First-principles data

LiGeBiTe3 [P3m1] | PBEsol (remark: without LO-TO splitting) | highest Γ-point phonon frequency: 226 cm⁻¹
L12 TiAl3 [Pm-3m], Pb substituting for Al, 1 in 24 | TM (remark: doubtful: it includes the strain energy of another functional's geometry) | energy of substitution: 2.01 eV
AlInAsSb [R3m] | r²SCAN+SOC (remark: doubtful: it includes the strain energy of another functional's geometry) | ΔHf: -0.31 eV/atom
PtTe5 [P2/m], (100) surface, 20.4 Å film | PBEsol | workfunction: 4.72 eV
AlCu5P [P4/mmm], point defect Se_P, site fraction 1/4 | HSE12s | electronic density of states near the Fermi level (within about 0.4 eV): 0.223 states/eV per atom
SnAg5Sc6(001) surface [Immm], 7.2 Å thick film | HSE06 | theoretical band gap Eg: 0.00 eV
PdCl2, sheet | r2SCAN | ionization energy: 6.72 eV
Mo3WP6As2 [Cm] | r2SCAN | ΘD (elastic): 558.8 K
V4W3Cr [P4/mmm], (110) surface, 8.5 Å film | r²SCAN+rVV10 | electronic density of states near the Fermi level (within about 0.2 eV): 0.963 states/eV per atom
Zn5SSe2Te2 [Cm] | r2SCAN (remark: doubtful) | harmonic mean of the directional hole effective masses: 0.284 mₑ
HfTe5 [Cm], sheet, 1 layer | HSE06+D3 | cleavage energy: 0.22 J/m2
FeRu2Co5Ni2 [Cm] | PBEsol | electronic density of states near the Fermi level (within about 0.4 eV): 1.338 states/eV per atom | spin polarization near the Fermi level: -8.12 % | maximum site-projected spin moment: 1.661 μ_B | mixing energy relative to Fe3Co5Ni2 and Ru3Co5Ni2 in the Cm structure: 6.256 meV atom⁻¹
AlCo2Mo [Fm-3m] | PBEsol | ΘD (elastic): 445.3 K
Mo2W2S7Te [Pm], point defect I_Te, site fraction 1/4 | optB88-vdW (remark: doubtful: it includes the strain energy of another functional's geometry) | energy of substitution: 0.81 eV
MoW2Ta [Pmmm] | r2SCAN | cell length a: 3.195 Å | b lattice parameter: 4.503 Å | cell length c: 4.535 Å
ZnLa2Mg(110) surface [P4/mmm], 8.0 Å thick film | r²SCAN+SOC | workfunction: 3.14 eV
Fe2VSc(110) surface [P4/mmm], 10.3 Å thick film | PET-OMat-S (machine-learned potential) | surface energy: 1.89 J/m2
CrWMo7 [Fmm2] | HSE06 | theoretical band gap Eg: 0.00 eV
TaHfGe(001) surface [P4/nmm], 22.2 Å thick film | optB86b-vdW (remark: doubtful: it includes the strain energy of another functional's geometry) | surface energy: 2.36 J/m2
PdSrGe3 [I4mm], point defect Cu_Pd, site fraction 1/5 | r2SCAN | energy of substitution: 1.09 eV
HgI2, 2D sheet | PBEsol | electron affinity χ: 4.37 eV
GeTe [R-3m], 2D sheet, 1 monolayer | rVV10 | electron affinity χ: 4.19 eV; vs experimental value: GeTe (R3m): electron affinity 4.2 eV (2e+20 carriers per cm³, from Al-Al2O3-GeTe junction, tunnelling)
KAsS3 [P21], neutral S-on-As antisite, 30-atom cell, from the pure elements | HSE06 (remark: doubtful: it includes the strain energy of another functional's geometry) | formation energy E_f: 1.42 eV
NiRhFeMo [I-4m2], neutral point defect v_Fe, cell size N_atoms = 36 | r2SCAN | average outward relaxation of the first-neighbor shell around the defect: -0.032 Å | largest atomic shift in the host crystal: 0.086 Å
Sc4C2F3 [P-3m1], sheet, 2 layers | HSE06+D3(BJ) | theoretical band gap Eg: 0.00 eV
In3La9N2 [P-3m1], neutral point defect C_i, cell size N_atoms = 28 | r²SCAN+SOC | electronic density of states near the Fermi level (within about 0.4 eV): 0.645 states/eV per atom
RuCuNi6Co4 [I4/mmm] | LDA (remark: doubtful: it includes the strain energy of another functional's geometry) | ΔHf: 0.10 eV/atom
chalcopyrite SnZnSb2, point defect Si_Zn, site fraction 1/8 | r2SCAN (remark: doubtful: the k-mesh, or the interpolation on it, may be too coarse) | cell length a: 6.432 Å | cell length c: 12.37 Å | relative change in volume per atom: 1.094 %
CsClF2(010) surface [Pnnm], 7.6 Å thick film | HSE06 | mean nearest-neighbour (NN) spacing: 2.128 Å | geometric slab thickness excluding atomic radii: 5.941 Å | minimum distance between any two atoms: 1.799 Å
Zn5Hg2S6Se [P1], neutral point defect v_Hg (next to 2 S and 2 Se), 28-site supercell, all Δμ = 0 relative to the elemental phases | LDA (remark: doubtful: it includes the strain energy of another functional's geometry) | formation energy E_f: 2.49 eV
CoLa2Ba2Te2O12 [R-3], neutral point defect Co_La, cell size N_atoms = 38 | HISS | theoretical electronic gap between occupied and empty levels: 0.700 eV | net spin magnetic moment per cell: 10 μ_B | maximum site-projected spin moment: 3.154 μ_B
NbWMn4 [F-43m], neutral Nb-on-W antisite, 24-atom cell | r2SCAN | average outward relaxation of the first-neighbor shell around the defect: 0.019 Å | largest atomic shift in the host crystal: 0.020 Å